Computed values

Q: What does TPSS give for Sc6AlInN8 [P2] (remark: doubtful: it includes the strain energy of another functional's geometry)?
A: The energy of mixing from Sc3InN4 and Sc3AlN4 in the P2/c structure is 14.83 meV/atom.

Task: estimate the PET-OMAD-S (machine-learned potential) result for tetragonal RhCuAl4 [I422].
Answer: volume 14.9 Å³/atom

Task: estimate the LDA (VWN) result for a 2D sheet of 2H-WTe2 (number of layers: 4).
Answer: mean electron mass 0.44 m_e

Q: What does PET-MAD-S 1.6 (machine-learned potential) give for W5Ge2Si8 [I4mm]?
A: The energy of formation is -0.21 eV/atom.